DFT results

- substitutional W on the Ni site 4.4 Å below the Ni-terminated δ-Ni2Si(100) surface, axes b < a < c: rev-vdW-DF2 (remark: this method missed its lab check on pure metals; the clean slab may be magnetic) energy to replace one nickel atom with tungsten, using solid tungsten and ferromagnetic solid nickel as reservoirs 1.52 eV
- Si(111), with one H on each top Si atom, etch step (*Si)SiH(OH)2 + HCl(g) → *SiH + SiHCl(OH)2(g) (HCl breaking the last Si-Si back bond), 1.15 nm² cell: HSE06-D3(BJ)//r2SCAN+rVV10 (remark: not checked against measurements) adsorption energy ΔE_ads of the unreacted species (more negative = more strongly bound) -0.32 eV, net energy change from isolated reactants to isolated products -0.67 eV, ΔE_rxn from isolated reactants to adsorbed products (before desorption) -0.99 eV, desorption energy E_des of the volatile product 0.32 eV
- rutile TiO2 (P42/mnm), W on Ti's site, charge +1, spin 1/2, about D2h symmetry, nucleus: Ti with 6 O at 1.94 to 2.00 Å, 3.6 Å from the atom with the most spin, mean of 4 alike: DD-PBE0 on HSE06 geometries (remark: hardly checked against measurements for such a metal) isotropic HFCC of titanium-47 -4.02 MHz, dipolar hyperfine constant T for ⁴⁷Ti (A∥ = a_iso + 2T) -0.61 MHz
- Mg3Ir (P63cm, no. 185), r2SCAN structure: r2SCAN+SOC G/A (ballistic) across (0001) 0.378 ×10¹⁵ S/m², G/A (ballistic) across (10-10) 0.392 ×10¹⁵ S/m², G/A (ballistic) across (11-20) 0.394 ×10¹⁵ S/m², G/A (ballistic) across (10-11) 0.423 ×10¹⁵ S/m²
- gaseous SeMe(SMe), name: (methanethiolato)(methyl)selenium: ωB97M-V without VV10//ωB97X-D3(BJ) (remark: not checked against measurements) electronic contribution to the mean static polarizability 11.6 Å3
- YPd (Cmcm): PBEsol a-axis length 3.6747 angstrom, b lattice parameter 10.3929 angstrom, unit cell dimension c 4.5214 angstrom
- C (Fd-3m), Cu on C's site: DD-RSH-CAM (remark: this method missed its lab check) minimum stable charge q_min -2 e
- gas-phase dissociative ionization e⁻ + Zr(allyl)Cl3 → Zr(allyl)Cl2⁺ + Cl + 2 e⁻: ωB97M-V//ωB97X-D3(BJ) (remark: not checked against measurements) reaction threshold energy from thermochemistry at 0 K 11.31 eV